First-principles data

According to r2SCAN, a neutral F interstitial in InGa$_5$N$_5$Sb (P3m1, no. 156) (36-atom cell) has an electronic density of states near the Fermi level (within about 0.4 eV) of 0.089 states/eV per atom. According to mBEEF, Se incorporated on the As sublattice (site 2 of 4) in BaIn$_2$As$_2$ (P2/m, no. 10) (1 in 16) (remark: doubtful: it includes the strain energy of another functional's geometry) has an energy of substitution of -0.13 eV. According to SevenNet-0 (machine-learned potential), Sc$_8$Ru$_2$ZnCu (I4/mmm, no. 139) has an E$_{form}$ of -0.34 eV per atom. According to PBEsol, Mn incorporated on the Si sublattice in Zn$_2$SiO$_4$ (I$\bar{4}$2d, no. 122) (1 in 4) has a net spin magnetic moment per cell of 2.999 μB and a maximum local spin moment of 2.545 μB. According to HSE06, Ba$_3$La$_2$Y$_2$O$_9$ (R3, no. 146) has an E$_{form}$ of -3.28 eV per atom. According to PET-MAD-S 1.6 (machine-learned potential), the (100) facet of Zr$_2$PdH$_2$ (I4/mmm, no. 139) (9.5 Å film) has a surface formation energy of 1.77 J m-2. According to HSE06, ordered Cd$_{0.4}$Zn$_{0.6}$S$_{0.2}$Te$_{0.8}$ (R3m, no. 160) has a calculated energy gap of 1.05 eV. At the HSE06 level, Mg incorporated on the Zr sublattice (site 1 of 4) in Zr$_5$Te$_6$ (P$\bar{3}$m1, no. 164) (1 in 15) shows an electronic density of states near the Fermi level (within about 0.4 eV) of 0.475 states/eV per atom.